Within PBEsol, La2AlNiO6 (P4/mmm) (+1% biaxial strain in the (001) plane, other dimensions held) is found to have a ΔE vs. the undeformed cell of 3.021 meV/atom and a mean in-plane stress σ_∥ (positive = tensile) of 4.778 GPa. TiHfSi4 (F222, #22) (+2% uniaxial deformation along [001]) was studied in MACE-MPA-0 (machine-learned potential), where its ΔE vs. the undeformed cell equals 5.836 meV/atom and its uniaxial stress (+ tensile, − compressive) equals 6.063 GPa. Within PBEsol, HfSiC2 (P6_3mc, #186) (+3% uniaxial deformation along [11-20]) is found to have a ΔE vs. the undeformed cell of 7.359 meV/atom and a uniaxial stress (+ tensile, − compressive) of 5.907 GPa. Within r2SCAN+D3(BJ), Sn2MgCdO6 (R3, #146) (+2.4% biaxial (11-20) strain at constant perpendicular cell length) (remark: doubtful: it includes the strain energy of another functional's geometry) is found to have a ΔE vs. the undeformed cell of 37.02 meV/atom. SnGeO4 (Cmmm, #65) (+3% biaxial (010) strain at constant perpendicular cell length) was studied in CHGNet 0.3.0 (machine-learned potential), where its ΔE vs. the undeformed cell equals 29.19 meV/atom and its mean in-plane stress σ_∥ (positive = tensile) equals 12.51 GPa. B1 ScN (under biaxial strain of +3% in the (001) plane) was studied in PBE, where its ΔE vs. the undeformed cell equals 24.66 meV/atom and its mean in-plane stress σ_∥ (positive = tensile) equals 10.75 GPa. Within PET-OMat-S (machine-learned potential), Cd4S3Te (Amm2) (+1% biaxial strain in the (010) plane) is found to have a ΔE vs. the undeformed cell of 1.224 meV/atom and a mean in-plane stress σ_∥ (positive = tensile) of 0.709 GPa. GeSiO4 (Cmmm, #65) (under biaxial strain of +2% in the (001) plane) was studied in rigid-ion Morse (force field), where its ΔE vs. the undeformed cell equals 9.584 meV/atom and its mean in-plane stress σ_∥ (positive = tensile) equals 8.120 GPa. Within r2SCAN, Zr2Hf3O10 (I4/mmm, #139) (+3% biaxial (001) strain at constant perpendicular cell length) is found to have a ΔE vs. the undeformed cell of 38.64 meV/atom and a mean in-plane stress σ_∥ (positive = tensile) of 18.48 GPa. MoTiBa2O6 (P4/mmm, #123) (-3.6% axial strain along [110] at fixed cross-section) was studied in PBEsol (remark: doubtful), where its ΔE vs. the undeformed cell equals 19.55 meV/atom. Within LDA, Al3NP2 (P3m1, #156) (+3% biaxial (0001) strain at constant perpendicular cell length) is found to have a ΔE vs. the undeformed cell of 20.88 meV/atom and a mean in-plane stress σ_∥ (positive = tensile) of 6.388 GPa. B1 SrTe (under biaxial strain of -1.2% in the (111) plane) was studied in PBEsol, where its ΔE vs. the undeformed cell equals 1.897 meV/atom and its mean in-plane stress σ_∥ (positive = tensile) equals -0.710 GPa. Within PBE, Ge3Sc2Se3Te3 (C2/m, #12) (+0.8% uniaxial deformation along [001]) is found to have a ΔE vs. the undeformed cell of 0.341 meV/atom and a uniaxial stress (+ tensile, − compressive) of 0.519 GPa. Within PBE+D3(BJ), W3NbS3Se5 (Cm, #8) (-1.5% uniaxial deformation along [001]) is found to have a ΔE vs. the undeformed cell of 2.572 meV/atom and a uniaxial stress (+ tensile, − compressive) of -2.939 GPa. Zr2SrBaO6 (Amm2, #38) (+0.5% uniaxial deformation along [001]) was studied in SevenNet-l3i5 (machine-learned potential), where its ΔE vs. the undeformed cell equals 0.208 meV/atom and its uniaxial stress (+ tensile, − compressive) equals 0.875 GPa. Cd4Te3Se (P-43m, #215) (under biaxial strain of +3% in the (111) plane) was studied in LDA, where its ΔE vs. the undeformed cell equals 13.38 meV/atom and its mean in-plane stress σ_∥ (positive = tensile) equals 2.295 GPa. Ga3InMg2O8 (R-3m, #166) (under biaxial strain of -0.8% in the (0001) plane) was studied in PBEsol, where its ΔE vs. the undeformed cell equals 1.622 meV/atom and its mean in-plane stress σ_∥ (positive = tensile) equals -2.674 GPa. ZrTa2HfSi4 (Pmm2, #25) (+2% biaxial (001) strain at constant perpendicular cell length) was studied in PBE (remark: doubtful), where its ΔE vs. the undeformed cell equals 14.60 meV/atom. Within PBE+D3(BJ), SnSSe (P2_1/m, #11) (+1.6% biaxial (100) strain at constant perpendicular cell length) is found to have a ΔE vs. the undeformed cell of 5.076 meV/atom and a mean in-plane stress σ_∥ (positive = tensile) of 2.082 GPa. Within PET-OMat-S (machine-learned potential), Nb5TaN6 (Pmm2, #25) (under biaxial strain of -1% in the (100) plane) is found to have a ΔE vs. the undeformed cell of 5.189 meV/atom and a mean in-plane stress σ_∥ (positive = tensile) of -7.560 GPa. Within PBE, YKS2 (R-3m, #166) (under biaxial strain of -3% in the (0001) plane) is found to have a ΔE vs. the undeformed cell of 15.67 meV/atom and a mean in-plane stress σ_∥ (positive = tensile) of -3.321 GPa. Within PET-OMat-S+D3(BJ) (machine-learned potential), CuBiSCl2 (Cmcm) (-1% uniaxial strain along [100]) is found to have a ΔE vs. the undeformed cell of 0.294 meV/atom and a uniaxial stress (+ tensile, − compressive) of -0.422 GPa. Within PET-OMat-S+D3(BJ) (machine-learned potential), Zn2SeTe (P3m1, #156) (under biaxial strain of +1% in the (0001) plane) is found to have a ΔE vs. the undeformed cell of 1.796 meV/atom and a mean in-plane stress σ_∥ (positive = tensile) of 1.122 GPa. Within PET-OMat-S+D3(BJ) (machine-learned potential), GaAlSb2 (Cm) (+1.5% uniaxial strain along [010]) is found to have a ΔE vs. the undeformed cell of 1.421 meV/atom and a uniaxial stress (+ tensile, − compressive) of 1.074 GPa.